Computed values

| compound | symmetry | system | theory | remark | result |
|---|---|---|---|---|---|
| InAl₂Sn | Fm3̄m | - | PET-OMAD-S (machine-learned potential) | - | formation enthalpy 0.18 eV atom⁻¹ |
| CaAl2TiO6 | R3 | - | DFT (PBEsol) | - | static dielectric constant 16.1 |
| V₂ZrS₅Te | P3m1 | - | r²SCAN+rVV10 | - | volume 20.6 Å3/atom |
| InGa₃P₂As₂ | P3m1 | under an applied pressure of 1 GPa | vdW-DF2 | - | volume 25.2 Å3/atom |
| LaNbSe₄ | P2/c | - | r²SCAN+D3(BJ) | - | average electron effective mass 1.11 m₀ |
| CdMgPt2Al | I-4m2 | - | DFT (PBEsol) | - | N(E) within ~0.2 eV of E_F 0.228 states/eV per atom |
| AgCuSb | F4̄3m | -4.5% biaxial strain parallel to (001) | r2SCAN meta-GGA | doubtful | elastic strain energy 22.86 meV per atom |
| Nb₂B | R3m | - | SevenNet-l3i5 (machine-learned potential) | - | lowest optical phonon frequency at Γ (imaginary shown as negative) 46.81 1/cm |
| CdHg₃Te₄ | R3m | under an applied pressure of 1.5 GPa | HSE06 hybrid DFT | - | calculated lowest direct bandgap 0.302 eV |
| Cd₂SnSe₂S₂ | Fmm2 | - | DFT (PBEsol) | - | longitudinal wave speed c_L in a polycrystal 2.985 km/s; S-wave velocity of the polycrystalline material 1.629 km/s; Debye temperature from elastic wave velocities 179.9 K |
| YIr₂Zn | R3m | at the lattice parameters of YCo₂Zn | DFT (PBEsol) | - | N(E) within ~0.2 eV of E_F 0.919 states/eV per atom; mean Fermi speed 2.650 10⁵ m/s |
| FrBiBr6 | R-3 | +2.25% biaxial strain in the (11-20) plane, other dimensions held | r²SCAN+rVV10 | - | calculated lowest direct bandgap 0.442 eV |
| GaAl6Sb4As3 | R3m | - | DFT-LDA | - | hole effective mass (harmonic mean over directions) 0.173 m₀ |
| KLuO₂ | P6₃/mmc | - | DFT-LDA | - | Debye temperature from elastic wave velocities 402.6 K |
| AlAsGeSe | P3m1 | - | r²SCAN+D3(BJ) | - | calculated lowest direct bandgap 1.333 eV |
| NaZn2AlSe3S | Cm | - | DFT (PBEsol) | - | formation enthalpy -0.83 eV atom⁻¹ |
| CuAl₃ | P3̄m1 | - | SG4 | - | in-plane ρλ product 7.727 10⁻¹⁶ Ω m²; out-of-plane (c-axis) ρλ product 6.835 10⁻¹⁶ Ω m² |
| Rh₇Ga | Fm3̄m | +2.4% axial strain along [001] at fixed cross-section | r2SCAN meta-GGA | without LO-TO splitting | ω_max(Γ) 249 1/cm |
| MgPbSSe | P4/mmm | - | DFT (PBEsol) | - | elastic constant C44 23.60 GPa; Hill-averaged Poisson ratio 0.259; longitudinal wave speed c_L in a polycrystal 4.219 km/s; S-wave velocity of the polycrystalline material 2.406 km/s; Debye temperature from elastic wave velocities 277.3 K |
| MgHg₃S₄ | P3m1 | shear strain of +6.75% between the [11̄00] and [0001] directions | DFT (PBEsol) | without LO-TO splitting | ω_max(Γ) 336 1/cm |
| CdZn₃S₃Te | Cm | - | HSE06 hybrid DFT | - | formation enthalpy -0.75 eV atom⁻¹ |
| ZrNi2Ag3 | P6/mmm | - | HSE06 hybrid DFT | - | formation enthalpy 0.27 eV atom⁻¹ |
| Mg₂Sc₆FeCo₃ | I4mm | - | PET-OMat-S (machine-learned potential) | - | volume 18.1 Å3/atom |
| Au₃VS₂Te₂ | Cmm2 | - | DFT (PBEsol) | - | B_0 38 GPa |